Calculated properties

r²SCAN on r²SCAN+rVV10 geometries gives an I atom (in I3Ti; bonded to Ti, and to 2 Hf of the surface) of reacted TiI4 (split into I3Ti (on Hf and O) and I (on Hf)) on pristine (-111) facet of m-HfO2 (coverage = 0.76/nm2) (remark: other products may be lower) a ground-state Bader charge of I of -0.57 e, a final-state Bader charge of I, including the core-hole charge of 0.05 e and an increase in the adsorbate's Bader electron population with the core hole (an overestimate of the charge transfer) of 0.22.